Calculated properties

r2SCAN+rVV10 run on Cs3Sm2AcTe6 in C2/m, No. 12 finished: formation energy from the elements = -1.71 eV per atom
r2SCAN meta-GGA run on FeCo6 in R-3m finished: site-projected magnetic moment of Fe = 2.96 μB